Calculated properties

r²SCAN+SOC predicts that a neutral Pt antisite on the Sb site (PtSb) in SrPt$_{5}$Sb (P-1) (cell size N$_{atoms}$ = 42) has an average DOS within approximately ±0.4 eV of the Fermi level of 0.709 states/eV per atom.

hybrid DFT (HSE06) gives the (10-10) surface plane of Ni$_{2}$Zn$_{2}$Ge (P-3m1) (3.4 Å slab) (remark: doubtful) a WF of 4.33 eV.

BEEF-vdW gives a neutral Sb vacancy in CsKAgSb (P21/m) (32-atom cell) (remark: doubtful) a net magnetic moment of the simulation cell (spin only) of 0.499 Bohr magnetons and a largest atomic spin magnetic moment of 0.013 Bohr magnetons.

HISS+SOC gives scandium tantalate (ScTaO$_{4}$) (Pmn2$_{1}$) a calculated E$_{g}$ (direct) of 6.786 eV.

SevenNet-l3i5 (machine-learned potential) gives Sc$_{2}$SiGeO$_{7}$ (Imma) a mean atomic volume of 9.9 Å^3/atom.

DFT (LDA) gives the (11-20) surface of Y4PtZn2Al (R-3m) (12.4 Å film) (remark: doubtful: it includes the strain energy of another functional's geometry) a γ$_{surf}$ of 1.41 J m⁻².

DFT (r2SCAN) gives Sb substituting for S (SbS) (next to 1 Be and 3 Zn) in BeCdZn$_{2}$S$_{4}$ (R3m) (substitution level 1/16) a unit-cell parameter a of 3.810 angstrom, a cell length c of 38.42 angstrom, an average distance from the dopant site to its 4 nearest neighbors of 2.481 angstrom and a change in average atomic volume of 2.659 %.

DFT (r2SCAN) gives BaBi$_{2}$O$_{6}$ (P-31m) a formation enthalpy of -1.50 eV per atom.